DFT results

| Compound | Symmetry | Functional | Remark | ΔEf [eV atom⁻¹] |
|---|---|---|---|---|
| Hf4Ti2Si3Ge | Cm | rev-vdW-DF2 | doubtful: it includes the strain energy of another functional's geometry | -0.67 |
| AlTi2 | P6_3/mmc, #194 | PET-OMat-S (machine-learned potential) | - | -0.32 |
| YHfN2 | R-3m | r2SCAN meta-GGA | - | -1.99 |
| SrBa | Fd-3m, #227 | r2SCAN meta-GGA | - | 0.00 |
| Na2K3I5 | Immm, #71 | HSE06 hybrid DFT | - | -1.59 |
| W5As4 | I4/m, #87 | r2SCAN+SOC | doubtful: it includes the strain energy of another functional's geometry | -0.02 |
| Fr2Te3 | Cmc21 | rMS-RPBEl | doubtful: it includes the strain energy of another functional's geometry | -0.75 |
| Bi2OS2 | C2/m, #12 | r2SCAN meta-GGA | - | -0.71 |
| Ga4Ag4Se3S5 | P1, #1 | r2SCAN meta-GGA | - | -0.60 |
| Ni2YGe | P6_3/mmc, #194 | MACE-MPA-0 (machine-learned potential) | - | -0.60 |
| TiHfSe4 | C2/m, #12 | HSE06+D3(BJ) | doubtful: it includes the strain energy of another functional's geometry | -1.38 |
| Co4NiCu | P3m1 | HSE06 hybrid DFT | doubtful: it includes the strain energy of another functional's geometry | 0.04 |